First-principles data

According to PBE, LiSbSe<sub>2</sub> (No. 59) (remark: doubtful: the gap is so narrow that the bands may be crossed or inverted) has a computed band gap of 0.09 eV.

At the HSE06@PBE level, ordered SnS<sub>0.5</sub>Se<sub>0.25</sub>Te<sub>0.25</sub> (No. 6) (-1.5% equibiaxial strain in (001), other strain components zero) shows a computed band gap of 0.52 eV.